Computed values

Within DFT-PBEsol, Li₆Ag₂B (space group Fm3̄m, no. 225) is found to have a volume of 15.1 A^3/atom. Bi₂AlGaO₆ (space group Cm, no. 8) was studied in DFT-PBEsol (remark: doubtful: the cell and its end members may not have kept one structure), where its ΔH_mix relative to BiGaO₃ (Cm) and BiAlO₃ (Cm) equals 4.520 meV atom⁻¹. Within DFT-r2SCAN, KPbTlBr₆ (space group P312, no. 149) is found to have a density ρ of 4.491 g/cc, a mean nearest-neighbor separation of 2.868 Å, a unit cell dimension a of 7.530 Å, a c of 7.004 Å and an average K-site bond length (6 nearest neighbors) of 3.322 Å. Within DFT-PBEsol, BaCaBiAsO6 (space group R3) (on the lattice of BaCaBiSbO6) is found to have a computed band gap of 1.60 eV. Within vdW-DF-cx, LaIrH₆ (space group R3̄m, no. 166) is found to have an electron band mass of 0.59 m_0. K2NaI3 (space group Immm) was studied in rev-vdW-DF2 (remark: doubtful: it includes the strain energy of another functional's geometry), where its E_form equals -1.66 eV atom⁻¹. Within DFT-HSE06, TiTe₂ (space group Fd3̄m, no. 227) (remark: doubtful: it includes the strain energy of another functional's geometry) is found to have an E_form of -0.80 eV atom⁻¹. Experimentally, TiTe2 (P-3m1) has a formation enthalpy of -50.9 kcal/mol. HfZrTa₂V₄Ge₄ (space group I4mm, no. 107) was studied in DFT-PBEsol, where its electronic density of states near the Fermi level (within about 0.4 eV) equals 0.487 states/eV per atom. Within DFT-PBEsol, IrCu₂ (space group Immm, no. 71) is found to have a volume of 12.5 A^3/atom. PbGe₄ (space group R3m, no. 160) (using the SnGe₄ cell parameters) was studied in DFT-HSE06, where its computed band gap equals 0.00 eV. HfTi₂S₆ (space group P3̄1m, no. 162) (under biaxial strain of -0.5% in the (0001) plane) was studied in r²SCAN+D3(BJ) (remark: without LO-TO splitting), where its highest-frequency Γ mode without LO–TO splitting equals 362 cm^-1. Within r²SCAN+rVV10, ordered RuGa₀.₅Al₀.₅ (space group P4/mmm, no. 123) is found to have a volume of 13.3 A^3/atom. BaPdO₃ (space group P6₃22, no. 182) was studied in SevenNet-0 (machine-learned potential) (remark: without LO-TO splitting), where its highest-frequency Γ mode without LO–TO splitting equals 582 cm^-1. Within MVS, GaGeO₃ (space group P3̄1m, no. 162) (-3.6% axial strain in the [112̄0] direction) is found to have a computed direct gap Eg,dir of 4.019 eV. Within MS-B86bl, Sc₃In₃GaN₇ (space group R3m, no. 160) (remark: doubtful: it includes the strain energy of another functional's geometry) is found to have an E_form of -0.57 eV atom⁻¹. Cs₂NaInF₆ (space group Fm3̄m, no. 225) was studied in revPBE0, where its frequency of the lowest Γ-point optical mode (negative values denote imaginary frequencies) equals 64.91 cm^-1. Within DFT-PBEsol, RhPdZnAl (space group P4mm, no. 99) is found to have an electronic density of states near the Fermi level (within about 0.2 eV) of 0.304 states/eV per atom and an average Fermi velocity of 5.946 10⁵ m/s. orthorhombic ZnSiN₂ (space group Pna2₁, no. 33) (under biaxial strain of -0.5% in the (001) plane) was studied in DFT-HSE06, where its computed direct gap Eg,dir equals 5.232 eV. Pd₂Co₃In₃ (space group P6̄2m, no. 189) was studied in AM05, where its magnetic moment per atom equals 0.52 μB/atom. Pb₂GeSiTe₈ (space group C2/m, no. 12) was studied in SCAN+rVV10 (remark: doubtful: it includes the strain energy of another functional's geometry), where its E_form equals 0.12 eV atom⁻¹. ordered InTe₀.₅Se₀.₅ (space group Cm, no. 8) (+3% axial strain in the [010] direction) was studied in HISS+SOC, where its computed direct gap Eg,dir equals 1.574 eV. Within DFT-HSE06, CdMg₂STe₂ (space group C222, no. 21) is found to have an electron band mass of 0.16 m_0. Ca₂ZnTe₃ (space group P3̄m1, no. 164) was studied in r²SCAN+D4, where its harmonic average of the effective mass of holes over crystal directions equals 0.349 m_0. K₃TaSeTe₃ (space group R3m, no. 160) (+2.4% axial strain in the [11̄00] direction) was studied in DFT-HSE06, where its computed direct gap Eg,dir equals 2.043 eV, its ΔE vs. the undeformed cell equals -0.250 meV atom⁻¹ and its σ_uniaxial (tensile > 0) equals -0.042 GPa. Within r²SCAN+rVV10, Sr₂PtO₄ (space group Imma, no. 74) is found to have an electron band mass of 1.26 m_0. Within PET-MAD-S 1.6 (machine-learned potential), Mg₂Zn₂STe₃ (space group Pmm2, no. 25) (+1% axial strain in the [100] direction) is found to have a volume of 28.4 A^3/atom. La₂CoNiSe₆ (space group R3̄, no. 148) was studied in DFT-HSE06, where its E_form equals -1.14 eV atom⁻¹. Ga₂AlP₂As (space group Imm2, no. 44) (under biaxial strain of +3% in the (010) plane) was studied in GFN1-xTB (tight binding), where its volume equals 23.3 A^3/atom. Within DFT-r2SCAN, Al₆P₃As₂Sb (space group P3m1, no. 156) (using the Ga₆P₃As₂Sb cell parameters) is found to have a mean nearest-neighbor separation of 2.411 Å and an average Al-site bond length (4 nearest neighbors) of 2.444 Å. LaRu₂Zn₂C (space group P4/mmm, no. 123) was studied in r²SCAN+SOC, where its E_form equals -0.35 eV atom⁻¹. Ti₄Nb₃ (space group R3̄m, no. 166) was studied in SCAN, where its electronic density of states near the Fermi level (within about 0.2 eV) equals 1.482 states/eV per atom. Within DFT-HSE06, MgB₂SeS₃ (space group Cm, no. 8) ((100) in-plane biaxial strain of +2.25%, no out-of-plane cell relaxation) is found to have a mean nearest-neighbor separation of 2.041 Å, a shortest Mg–neighbor distance in the first coordination shell of 2.547 Å and a maximum distance from Mg to its first-shell neighbors of 2.672 Å.